{"formula": "RbEu2Cl6", "sg": "#162", "xc": "r²SCAN+rVV10", "mean Rb Bader volume [Å^3]": 29.1, "mean Eu Bader volume [Å^3]": 18.5, "mean Cl Bader volume [Å^3]": 37.6}